Computed values

When I1 In1 Te1 (monoclinic, P21/c) is measured, the density is 5.07 g/cm³ (experimental density, not X-ray). Calculations on triclinic I1 In1 Te1 [P-1] with rVV10 yield an a of 4.481 Å, a cell parameter along the b axis of 7.467 Å, a lattice constant c of 8.110 Å, a crystal density of 5.192 g/cc, a mean nearest-neighbor separation of 2.808 Å and an average bond length from In to its 4 closest atoms of 2.868 Å.

With r²SCAN, we obtain for MgZr3N4 [I4/mmm] an a of 4.528 Å, a lattice constant c of 9.107 Å, a crystal density of 6.295 g/cc and a mean nearest-neighbor separation of 2.257 Å.

Calculations on orthorhombic C1 Ge1 Si1 [Imm2] (+1.5% uniaxial strain along [100]) with r²SCAN yield an a of 3.443 Å, a cell parameter along the b axis of 3.426 Å, a lattice constant c of 14.62 Å, a crystal density of 4.343 g/cc, a mean nearest-neighbor separation of 2.060 Å and a shortest C–neighbor distance in the first coordination shell of 1.995 Å.

Calculations on orthorhombic Co1 N2 Ti4 Zn1 [Amm2] (+1.2% biaxial strain in the (010) plane) with GGA-PBEsol yield an a of 4.192 Å, a cell parameter along the b axis of 2.905 Å, a lattice constant c of 15.68 Å, a crystal density of 5.978 g/cc, a mean nearest-neighbor separation of 2.155 Å and a shortest Ti–neighbor distance in the first coordination shell of 2.018 Å.

Calculations on orthorhombic As1 Ga4 P1 Sb2 [Pmm2] (+1.5% uniaxial strain along [010]) with HSE yield an a of 4.140 Å, a cell parameter along the b axis of 8.408 Å, a lattice constant c of 5.822 Å, a crystal density of 5.149 g/cc, a mean nearest-neighbor separation of 2.493 Å and a shortest As–neighbor distance in the first coordination shell of 2.493 Å.

With r²SCAN, we obtain for trigonal Al3 As2 P1 [P3m1] (+1% uniaxial strain along [1-100]) an a of 3.992 Å, a lattice constant c of 9.696 Å, a crystal density of 3.270 g/cc, a mean nearest-neighbor separation of 2.414 Å, a shortest As–neighbor distance in the first coordination shell of 2.442 Å and a longest As–neighbour distance in the first coordination sphere of 2.457 Å.

Calculations on Cd3Zn2S5 [R3m] with r²SCAN yield an a of 4.001 Å, a lattice constant c of 49.71 Å, a crystal density of 4.542 g/cc and a mean nearest-neighbor separation of 2.428 Å.

With r²SCAN, we obtain for AlB2P2As [I-4m2] (+2% biaxial strain in the (001) plane) an a of 3.520 Å, a lattice constant c of 15.04 Å, a crystal density of 3.305 g/cc, a mean nearest-neighbor separation of 2.113 Å, a shortest Al–neighbor distance in the first coordination shell of 2.315 Å and a longest Al–neighbour distance in the first coordination sphere of 2.315 Å.

Calculations on cubic Al1 Mg1 Pt1 Rh1 [F-43m] with r²SCAN yield an a of 6.098 Å, a crystal density of 10.23 g/cc and a mean nearest-neighbor separation of 2.641 Å.

With r²SCAN, we obtain for orthorhombic Al1 V2 [Cmcm] (+1% biaxial strain in the (010) plane) an a of 4.293 Å, a cell parameter along the b axis of 9.262 Å, a lattice constant c of 4.203 Å, a crystal density of 5.122 g/cc, a mean nearest-neighbor separation of 2.561 Å and a shortest V–neighbor distance in the first coordination shell of 2.543 Å.

Experimentally, TaNbWMo (bcc, Im-3m) has a density of 13.75 g/cm³ (as-cast, near-equiatomic). Calculations on TaNbWMo [F-43m] with r²SCAN yield an a of 6.450 Å, a crystal density of 13.71 g/cc and a mean nearest-neighbor separation of 2.793 Å.

With r2SCAN+rVV10, we obtain for trigonal Bi4 Ge1 S1 Te6 [P-3m1] an a of 4.302 Å, a lattice constant c of 24.07 Å, a crystal density of 7.344 g/cc and a mean nearest-neighbor separation of 3.021 Å.

With r²SCAN, we obtain for monoclinic Si2 Sn1 [P2/m] an a of 7.135 Å, a cell parameter along the b axis of 4.119 Å, a lattice constant c of 10.06 Å, a crystal density of 3.929 g/cc, a mean nearest-neighbor separation of 2.442 Å and a ∠(a, c) of the conventional cell of 90.73 degrees.

Calculations on cubic K2 O6 W1 Zr1 [Fm-3m] with r²SCAN yield an a of 8.072 Å, a crystal density of 5.673 g/cc and a mean nearest-neighbor separation of 2.134 Å.

With r²SCAN, we obtain for tetragonal As1 In4 N1 P1 Sb1 [I-4] an a of 5.924 Å, a lattice constant c of 11.50 Å, a crystal density of 5.768 g/cc and a mean nearest-neighbor separation of 2.381 Å.

Experimentally, unstrained ScTe (NiAs type, P63/mmc) has a = 4.12, c = 6.748 Å. Experimentally, unstrained ScTe (hexagonal, P63/mmc) has a density of 5.65 g/cm³ (298 K). Calculations on NiAs-type scandium monotelluride (-1% biaxial strain in the (11-20) plane) with r²SCAN yield an a of 4.116 Å, a lattice constant c of 6.854 Å, a crystal density of 5.641 g/cc, a mean nearest-neighbor separation of 2.932 Å, a shortest Sc–neighbor distance in the first coordination shell of 2.932 Å and a longest Sc–neighbour distance in the first coordination sphere of 2.943 Å.

Calculations on rhombohedral Pb3 Se4 Sn1 [R-3m] with r²SCAN yield an a of 4.340 Å, a lattice constant c of 42.55 Å, a crystal density of 7.579 g/cc, a mean nearest-neighbor separation of 3.061 Å, a shortest Sn–neighbor distance in the first coordination shell of 3.025 Å and a longest Sn–neighbour distance in the first coordination sphere of 3.025 Å.

With r²SCAN, we obtain for Ta2Ru2RhCo3 [C2/m] an a of 9.132 Å, a cell parameter along the b axis of 5.325 Å, a lattice constant c of 5.304 Å, a crystal density of 13.24 g/cc, a mean nearest-neighbor separation of 2.643 Å and a ∠(a, c) of the conventional cell of 124.8 degrees.

Calculations on IrPt4Al5 [P4/m] with r²SCAN yield an a of 7.029 Å, a lattice constant c of 2.882 Å, a crystal density of 12.91 g/cc and a mean nearest-neighbor separation of 2.624 Å.

Calculations on monoclinic Ga1 S1 Se1 Tl1 [C2/m] (+3% uniaxial strain along [100]) with r2SCAN+rVV10 yield an a of 11.05 Å, a cell parameter along the b axis of 3.892 Å, a lattice constant c of 9.657 Å, a crystal density of 6.575 g/cc, a mean nearest-neighbor separation of 2.545 Å and a shortest Se–neighbor distance in the first coordination shell of 2.674 Å.

Calculations on BaCa3S4 [Cmmm] with r²SCAN yield an a of 8.360 Å, a cell parameter along the b axis of 11.79 Å, a lattice constant c of 4.160 Å, a crystal density of 3.124 g/cc and a mean nearest-neighbor separation of 2.893 Å.

Measurements on ZnTe (F-43m) find a = 6.101 Å and a density of 5.636 g/cm³ (zincblende). With r²SCAN, we obtain for cubic ZnTe (zinc telluride) [F-43m] an a of 6.112 Å, a crystal density of 5.613 g/cc, a mean nearest-neighbor separation of 2.647 Å, a shortest Te–neighbor distance in the first coordination shell of 2.647 Å and a longest Te–neighbour distance in the first coordination sphere of 2.647 Å.

Calculations on orthorhombic Al1 Cs1 S1 Se1 [Ama2] (+0.5% uniaxial strain along [001]) with r²SCAN yield an a of 5.947 Å, a cell parameter along the b axis of 12.77 Å, a lattice constant c of 7.712 Å, a crystal density of 3.073 g/cc, a mean nearest-neighbor separation of 2.631 Å and a shortest Cs–neighbor distance in the first coordination shell of 3.619 Å.

Calculations on tetragonal In1 Ru2 Y3 [P4/mmm] (+1% biaxial strain in the (110) plane) with r²SCAN yield an a of 3.467 Å, a lattice constant c of 11.07 Å, a crystal density of 7.286 g/cc, a mean nearest-neighbor separation of 2.977 Å, a shortest Y–neighbor distance in the first coordination shell of 2.896 Å and a longest Y–neighbour distance in the first coordination sphere of 3.467 Å.

In the lab, unstrained C1 In1 Ti2 (MAX phase, P63/mmc) shows a = 3.13, c = 14.06 Å. In the lab, unstrained C1 In1 Ti2 (P63/mmc) shows a density of 6.2 g/cm³ (theoretical density from lattice parameters). Calculations on hexagonal C1 In1 Ti2 [P6_3/mmc] (-1.5% uniaxial strain along [0001]) with r²SCAN yield an a of 3.139 Å, a lattice constant c of 13.93 Å, a crystal density of 6.220 g/cc, a mean nearest-neighbor separation of 2.339 Å, a shortest Ti–neighbor distance in the first coordination shell of 2.121 Å and a longest Ti–neighbour distance in the first coordination sphere of 2.121 Å.

With r²SCAN, we obtain for ScZrSnC [P-3m1] an a of 3.382 Å, a lattice constant c of 14.67 Å, a crystal density of 6.098 g/cc and a mean nearest-neighbor separation of 2.505 Å.

With HSE, we obtain for Pb4SSe2Te [R3m] (at 6 GPa) an a of 4.248 Å, a lattice constant c of 41.57 Å, a crystal density of 8.789 g/cc, a mean nearest-neighbor separation of 2.976 Å, a shortest S–neighbor distance in the first coordination shell of 2.911 Å and a longest S–neighbour distance in the first coordination sphere of 2.917 Å.

With GGA-PBEsol, we obtain for tetragonal N2 Pt1 Y2 [I4/mmm] an a of 3.416 Å, a lattice constant c of 12.56 Å, a crystal density of 9.086 g/cc and a mean nearest-neighbor separation of 2.151 Å.

With r²SCAN, we obtain for orthorhombic As2 Mo1 Ta1 [Imm2] (+1% biaxial strain in the (100) plane) an a of 3.348 Å, a cell parameter along the b axis of 3.463 Å, a lattice constant c of 11.70 Å, a crystal density of 10.45 g/cc, a mean nearest-neighbor separation of 2.586 Å and a shortest As–neighbor distance in the first coordination shell of 2.574 Å.

Calculations on Ca3Ga2O6 [I4/mmm] (at 3 GPa) with r²SCAN yield an a of 3.743 Å, a lattice constant c of 18.80 Å, a crystal density of 4.484 g/cc, a mean nearest-neighbor separation of 1.989 Å, a shortest Ga–neighbor distance in the first coordination shell of 1.848 Å and a longest Ga–neighbour distance in the first coordination sphere of 1.911 Å.

With r²SCAN, we obtain for monoclinic Ba2 La1 O6 Zr1 [C2/m] an a of 10.68 Å, a cell parameter along the b axis of 6.165 Å, a lattice constant c of 6.242 Å, a crystal density of 5.923 g/cc, a mean nearest-neighbor separation of 2.244 Å and a ∠(a, c) of the conventional cell of 124.9 degrees.

With GGA-PBEsol, we obtain for rhombohedral As2 Ir1 La1 [R-3m] an a of 4.065 Å, a lattice constant c of 16.74 Å, a crystal density of 10.00 g/cc and a mean nearest-neighbor separation of 2.651 Å.